Calculated properties

| Crystal | Case | Theory | Remark | Result |
|---|---|---|---|---|
| Si(110):H | band of the Si-H stretch of SiH bonded to three Si (2 modes per cell) at the reacting site before the step H* + H* → H2(g) (at two bonded surface atoms (Si-H and Si-H)), computational cell 1.3 nm² in area | r2SCAN+rVV10 | - | harmonic wavenumber (intensity-weighted mean) 2143 cm-1; anharmonic wavenumber (Morse estimate) 2063 cm-1; harmonic wavenumber with D in place of H 1541 cm-1 |
| Ru(0001), with a quarter layer of O in hcp hollows (2×2) versus amorphous HfO2 with 6.7 OH per nm² | initial uptake of MoO2Cl2 with no inhibitor, precursor pressure of 10 Pa | transition-state theory on rev-vdW-DF2//r2SCAN+rVV10 (no better than guessing on published processes) | this method missed its lab check on sticking probabilities; first steps on ideal surfaces, not a film's selectivity; one patch of a glass that a learned potential made; the limits are for a further step that takes 1 s or no time; this approach missed its lab check on selectivity; uptake on O-covered Ru may be too high | lower limit of log10 of the uptake rate on O-covered Ru over that on HfO2 (550 °C) -1.6; upper limit of log10 of the uptake rate on O-covered Ru over that on HfO2 (550 °C) 0.4 |